Computed values

1. ZnTeF6 in R-3: HSE computed band gap 4.90 eV
2. Ag5Sn2 in C2/c: r²SCAN computed band gap 0.00 eV